Ga$_4$NP$_2$As(11$\bar{2}$0) surface (#156), thickness t = 3.7 Å by r2SCAN+D3(BJ)+SOC (remark: doubtful: it includes the strain energy of another functional's geometry) → γ$_{surf}$ 0.49 J/m2
HgP$_2$ (#8) by r2SCAN (remark: doubtful) → conduction-band effective mass 0.26 m_0
IrTi$_3$ (#71) by PBEsol → lowest zone-center optical phonon frequency (negative if imaginary) 148.2 cm-1
YTaIr2Sb2 (Pmn21), (110) surface, 12.0 Å film by PBEsol → CBM depth below vacuum 3.75 eV